Crystal	Symmetry	Functional	net spin moment [μB/atom]
alpha-Y2Si2O7	P-1	DFT-r2SCAN	0.00
ordered MoTe₁.₅Se₀.₅	P3m1, No. 156	rev-vdW-DF2	0.00
BaGe₆N₈	Imm2, No. 44	DFT-r2SCAN	0.00
Ta₅W₃	P4/mmm, No. 123	r²SCAN+rVV10	0.00
Mg₂CdTe₃	Cmc2₁, No. 36	DFT-r2SCAN	0.00
ordered CdTe₀.₂₅Se₀.₇₅	I4̄2m, No. 121	r²SCAN+rVV10	0.00
SnSiO₃	R3̄, No. 148	HSE06+D3	0.00
NaSn2P2	R-3m	r²SCAN+rVV10	0.00